DFT results

* Li3Ni3AgO8 (R-3m): GGA-PBEsol cell length a 5.840 Å, unit cell dimension c 14.18 Å, calculated density 5.148 g/cm^3, ⟨dNN⟩ 1.952 Å, distance from nickel to the closest atom in its first coordination shell 1.883 Å, first-shell Ni bond distance (max.) 2.070 Å
* CoPtNi (#156): MACE-MPA-0 (machine-learned potential) (remark: without LO-TO splitting) top zone-centre optical mode 248 cm^-1
* ordered GaP0.75As0.25 (#115), biaxially strained by -2.4% in the (001) plane: LDA calculated Eg^dir 1.401 eV
* HgNBr (P21/c), at 4 GPa: PW91 hole conductivity effective mass (directional harmonic mean) 0.396 m₀
* ordered Cd0.25Hg0.25Zn0.5S (#156): HSE calculated VBM–CBM gap 1.83 eV
* BaYAgCuO5 (#99), biaxially strained by -0.5% in the (001) plane: SCAN net magnetic moment μ 0.09 μB per atom
* SrSnHf2O6 (#123): GGA-PBEsol single-crystal elastic constant C33 367.1 GPa, single-crystal elastic constant C44 71.07 GPa, Poisson's ratio (Voigt–Reuss–Hill average) 0.276, longitudinal wave velocity of the polycrystalline aggregate 6.181 km s⁻¹, transverse acoustic velocity vT in polycrystalline form 3.440 km s⁻¹, Debye temperature from elastic constants 476.2 K
* MgCdZn2O4 (P3m1), P3m1 order with 30% unlike pairs: GGA-PBEsol cell volume per atom 12.9 Å³ per atom
* HgZn2Se3 (Immm): LDA calculated VBM–CBM gap 0.00 eV
* Na2PO8I (P3): WC ΔEf -0.86 eV atom⁻¹
* PtPdSi2 (Pmn21): PET-OMAD-S (machine-learned potential) cell volume per atom 14.7 Å³ per atom
* hexagonal Ge2Sb2Te5 (#164), +2% uniaxial deformation along [11-20]: rev-vdW-DF2 mean ε_trans -0.573 %